According to HISS, an O vacancy with added 2 H near the interface of orthorhombic HfO2(100) on amorphous SiO2 (0.3 Å into the orthorhombic HfO2 from interface 1) (remark: one site in one model; shallow levels aren't counted; the passivant doesn't stay bonded at the defect; includes a wider rearrangement of the stack; its depth differs with its charge) has a stable charge state (E_F at VBM of orthorhombic HfO2) of 4 e and an equilibrium defect charge state for E_F at the orthorhombic HfO2 CBM of 0.00 e.